Computed values

r2SCAN meta-GGA gives tetragonal O4ThZr [P-4m2] a density of 8.35 g/cm³, an energy above competing phases of 130 meV/atom and a cohesive energy of 7.67 eV/atom.
r²SCAN+rVV10 predicts that orthorhombic K2Te2Zn [Ibam] has a density of 3.81 g/cm³, an energy above competing phases of -51 meV/atom and a cohesive energy of 2.74 eV/atom.